Computed values

B/P co-doped amorphous silica (3 B and 2 P per 14 Si, Si<sub>28</sub>B<sub>6</sub>P<sub>4</sub>O<sub>75</sub> supercell), reaction P-O + HCl → P-Cl + H-O of one molecule with one P-O bond, at one 1.56 Å bond picked as typical, with the attacked P bonded to 4 O, and the leaving O to 1 P and 1 Si at an angle of 138° to the bond by r2SCAN on r2SCAN+rVV10 geometries (remark: not checked against measurements; the glass is a bond-switching model) -> reactant complex energy with respect to the isolated molecule and the empty glass -0.18 eV
low-density amorphous form of SiO<sub>2</sub>, reaction Si-O + HCl → Si-Cl + H-O of one molecule with one Si-O bond, at one 1.62 Å bond picked for a low transition state, with the attacked Si bonded to 4 O, and the leaving O to 2 Si at an angle of 129° to the bond by r2SCAN on r2SCAN+rVV10 geometries (remark: not checked against measurements; the glass is a bond-switching model) -> reactant complex energy with respect to the isolated molecule and the empty glass -0.15 eV
vitreous InGaZnO<sub>4</sub>, reaction Ga-O + CH3OH → Ga-OCH3 + H-O of one molecule with one Ga-O bond, at one 1.91 Å bond picked for a low transition state, with the attacked Ga bonded to 5 O, and the leaving O to 2 Ga and 1 In at angles of 104° and 105° to the bond by PBE0-D3(BJ) on r2SCAN+rVV10 geometries (remark: not checked against measurements; a learned potential made the glass; other bonds change too; the search is unsure in glasses with a metal) -> reactant complex energy with respect to the isolated molecule and the empty glass 0.48 eV
a-SiOCN containing 11 at.% H (Si<sub>40</sub>O<sub>40</sub>N<sub>18</sub>C<sub>10</sub>H<sub>14</sub> cell), reaction Si-O + HBr → Si-Br + H-O of one molecule with one Si-O bond, at one 1.67 Å bond picked for a low product, with the attacked Si bonded to 3 O and 1 C, and the leaving O to 2 Si at an angle of 153° to the bond by r2SCAN on r2SCAN+rVV10 geometries (remark: not checked against measurements; the glass is a bond-switching model) -> reactant complex energy with respect to the isolated molecule and the empty glass -0.26 eV
vitreous GeS<sub>2</sub>, reaction S-S + H2O → S-OH + H-S of one molecule with one S-S bond, at one 2.05 Å bond picked for a low product, with the attacked S bonded to 2 S, and the leaving S to 1 S and 1 Ge at an angle of 98° to the bond by rev-vdW-DF2 on r2SCAN+rVV10 geometries (remark: not checked against measurements; a learned potential made the glass) -> reactant complex energy with respect to the isolated molecule and the empty glass -0.43 eV